Crystal & Space group & Case & Functional & Remark & Result \\
\hline
Ag3Hg2In3Te6Se2 & P1 & - & DFT-HSE06 & - & average electron effective mass 0.06 m₀ \\
Ta2MoFe & Fm-3m & (110) surface, 8.8 Å film & MGGAC & - & work function Φ 4.80 eV \\
Ca-Zn-In compound Ca4Zn3In & I4/mmm & neutral V_Zn center (site 2 of 2), cell size N_atoms = 32 & DFT-HSE06 & - & near-Fermi-level density of states (DOS, window half-width ≈ 0.4 eV) 0.557 states/eV per atom \\
thallium gallium selenide TlGaSe2 & I4/mcm & (100)-oriented surface, film thickness 8.0 Å & MS1 & doubtful: it includes the strain energy of another functional's geometry & surface energy σ 0.13 J m⁻² \\
tantalum tungsten molybdenum nitride Ta2W5MoN8 & P1 & Cl_N center (site 8 of 8), 1 out of 16 & r2SCAN+SOC & doubtful: the cells may differ in a second way, such as a distortion that only some of them made, so their differences needn't come from the stated change & near-Fermi-level density of states (DOS, window half-width ≈ 0.4 eV) 0.352 states/eV per atom \\
La-Pr-Ni-In compound LaPrNi4In2 & C2/m & - & DFT-PBEsol & - & net spin moment 0.25 μB per atom \\
InAsS2Se2 & C2 & - & DFT-PBEsol & - & direction-averaged hole mass mh (harmonic mean) 0.750 m₀ \\
Ti2TaMo3 & P4mm & (110) surface, 8.9 Å film & BEEF-vdW & - & work function Φ 4.68 eV \\
Sr2InAs2 & Cmc21 & (100) surface, 6.5 Å film & optB88-vdW & doubtful: it includes the strain energy of another functional's geometry & surface energy σ 0.71 J m⁻² \\
CuNiIrS4 & Imma & Al substituting for Ir, 1 in 4 & DFT-r2SCAN & - & substitutional energy -1.79 eV \\
Fe-Rh-Co compound FeRhCo2 & I-4m2 & - & DFT-PBEsol & - & lowest q = 0 optical phonon frequency ν_opt (minus sign if imaginary) 159.8 cm-1 \\
V2PdS2Se4 & C2/m & - & r2SCAN+rVV10 & - & ΔEf -0.71 eV per atom \\
Y2Ni2Cu3 & C2/m & neutral Cu-on-Ni antisite, 28-atom cell & DFT-r2SCAN & - & near-Fermi-level density of states (DOS, window half-width ≈ 0.4 eV) 0.561 states/eV per atom \\
GeSeTe & P3m1 & nanosheet, 2 monolayers & DFT (LDA) & - & near-Fermi-level density of states (DOS, window half-width ≈ 0.2 eV) 0.647 states/eV per atom \\
tin telluride Sn2Te5 & C2/m & (100)-oriented surface, film thickness 17.5 Å & TM & - & electron affinity χ 3.80 eV \\
Cd3MgSTe3 & R3m & - & DFT-PBEsol & - & lowest q = 0 optical phonon frequency ν_opt (minus sign if imaginary) 22.44 cm-1 \\
CsAu3S2 & P-3m1 & neutral O interstitial, 36-atom cell, from the pure elements & DFT-r2SCAN & - & defect formation energy -0.01 eV \\
Ru-Pt-Ga compound Ru2PtGa3 & Cmmm & (010)-oriented surface, film thickness 12.7 Å & EV93 & - & near-Fermi-level density of states (DOS, window half-width ≈ 0.2 eV) 0.425 states/eV per atom \\
zirconium cobalt silicide ZrCo3Si2 & C2/m & neutral H_i center, supercell size: 36 atoms, reference: pure elements & DFT (LDA) & doubtful: it includes the strain energy of another functional's geometry & defect formation energy -0.55 eV \\
Co-Cu compound Co3Cu4 & R3m & (11-20)-oriented surface, film thickness 5.0 Å & r2SCAN+rVV10 & doubtful: it includes the strain energy of another functional's geometry & surface energy σ 2.42 J m⁻² \\
FeRhAl2 & P4/mmm & - & DFT-PBEsol & without LO-TO splitting & highest optical phonon frequency at Γ 396 cm-1 \\
VPtS4 & C2/m & sheet, 1 layer & v2-sregTM & - & near-Fermi-level density of states (DOS, window half-width ≈ 0.2 eV) 0.225 states/eV per atom; spin polarisation of the electronic states near the Fermi level 72.49 %; highest spin moment of any atom 1.046 Bohr magnetons \\
Ru-Co-Ni compound RuCo7Ni4 & P3m1 & - & v2-sregTM & - & near-Fermi-level density of states (DOS, window half-width ≈ 0.4 eV) 0.992 states/eV per atom; spin polarisation of the electronic states near the Fermi level -52.14 %; highest spin moment of any atom 1.809 Bohr magnetons \\
Lu-Pt-Sn compound LuPtSn & P-62m & (10-10)-oriented surface, film thickness 19.1 Å & DFT-r2SCAN & - & surface energy σ 1.43 J m⁻² \\
tantalum niobium tungsten selenide TaNb2WSe8 & Pmm2 & - & r2SCAN+D3(BJ) & - & cell parameter a 3.416 Å; b-axis length 12.94 Å; lattice parameter c 5.927 Å \\
Mg-La-Ag compound MgLaAg & P31m & Cd_Ag center (next to 3 La and 6 Mg), 1 out of 9 & AM05 & doubtful: it includes the strain energy of another functional's geometry & substitutional energy -0.01 eV \\
Hf5Te4 & I4/m & Cl substituting for Te, 1 in 12 & MACE-MPA-0 (machine-learned potential) & - & substitutional energy 0.54 eV \\
ordered Hf0.5Zr0.5S3 & Pm & - & PET-MAD-S 1.6+D3(BJ) (machine-learned potential) & - & cell volume per atom 20.6 Å3/atom \\
Ni-Mn-Fe compound Ni4Mn3Fe & I4/mmm & - & DFT-PBEsol & - & Voigt–Reuss–Hill shear modulus 53.84 GPa; Hill-averaged Young's modulus 143.9 GPa; largest normal-mode wavenumber at the simulation cell's Brillouin-zone center 318.5 cm-1; Poisson's ratio (Hill) 0.337; polycrystalline longitudinal elastic wave velocity vl 5.161 km s⁻¹; shear sound speed (polycrystalline) 2.561 km s⁻¹ \\
barium tungsten oxide BaWO4 & P2_1/m & Se_O center (site 2 of 3), 1 out of 16 & DFT-r2SCAN & - & calculated largest spacing between adjacent energy levels near the Fermi level 2.530 eV; calculated gap between the highest occupied and lowest unoccupied levels 2.530 eV \\
La-Ru-Al compound La2Ru2Al & Immm & neutral La_Al center, supercell size: 35 atoms, reference: pure elements & DFT-PBEsol & - & defect formation energy 1.01 eV \\
tolovkite (IrSbS) & P2_13 & (001)-oriented surface, film thickness 9.0 Å & r2SCAN+rVV10 & - & surface energy σ 1.50 J m⁻² \\